DFT results

Sc3CuZn3 (Imm2, #44) by DFT (r2SCAN) -> Cu-site Vzz 6.76 ×10²¹ V/m², (Vxx − Vyy)/Vzz at the Cu site 0.05, absolute value of eQV_zz/h at the copper nucleus 35.9 MHz, position of the highest-frequency peak in the copper NQR spectrum 18.0 MHz
V3PdAg (I4mm, #107) by DFT (r2SCAN) -> Pd-site Vzz -4.85 ×10²¹ V/m², (Vxx − Vyy)/Vzz at the Pd site 0.02, absolute value of eQV_zz/h at the palladium nucleus 77.3 MHz, position of the highest-frequency peak in the palladium NQR spectrum 23.2 MHz, Ag-site Vzz -4.25 ×10²¹ V/m², (Vxx − Vyy)/Vzz at the Ag site 0.05